Computed values

Within rev-vdW-DF2 on r2SCAN+rVV10 geometries, one He atom in non-crystalline La2O3 (remark: not checked against measurements; a learned potential made the glass; in some cells counted from a lower form of the glass, or a structure isn't fully relaxed) is found to have a solution energy at the lowest site (from the free gas, negative if bound, median over 5 cells) of 0.15 eV.

One He atom in BSG (Si30B8O72, B:Si = 4:15) was studied in rev-vdW-DF2 on r2SCAN+rVV10 geometries (remark: not checked against measurements; the glass is a bond-switching model), where its solution energy at the lowest site (from the free gas, negative if bound, median over 5 cells) equals -0.06 eV.

One H2O molecule in non-crystalline SnO2 was studied in r2SCAN+rVV10 (remark: not checked against measurements; a learned potential made the glass; for the intact gas, which may also react with the glass), where its solution energy at the lowest site (from the free gas, negative if bound, median over 5 cells) equals -0.74 eV and its solution energy at the lowest site with zero-point energy (from the free gas, negative if bound, median over 5 cells) equals -0.65 eV.

Within rev-vdW-DF2 on r2SCAN+rVV10 geometries, one Ne atom in amorphous GeSe2 (remark: not checked against measurements; a learned potential made the glass) is found to have a solution energy at the lowest site (from the free gas, negative if bound, median over 5 cells) of -0.08 eV.

Within r2SCAN on r2SCAN+rVV10 geometries, one Kr atom in non-crystalline MgSiO3 (remark: not checked against measurements; a learned potential made the glass; in some cells counted from a lower form of the glass) is found to have a solution energy at the lowest site (from the free gas, negative if bound, median over 5 cells) of 0.98 eV.

Within r2SCAN+rVV10, one H2 molecule in amorphous Hf2Si2O5N2 (remark: not checked against measurements; a learned potential made the glass) is found to have a solution energy at the lowest site (from the free gas, negative if bound, median over 5 cells) of -0.11 eV and a solution energy at the lowest site with zero-point energy (from the free gas, negative if bound, median over 5 cells) of 0.04 eV.